First-principles data

## N at the Cu(001)/TiN(001) coincidence interface, 0.83 nm² of interface per solute atom, surface cell ratio 13:9, relative rotation 33.7°, residual TiN strain 1.5% / 1.5%
r2SCAN meta-GGA results
remark: not checked against measurements; an idealized interface, with no sites tried inside the TiN
solute binding energy at the most stable site relative to an interstitial site in bulk Cu, negative if bound: -1.88 eV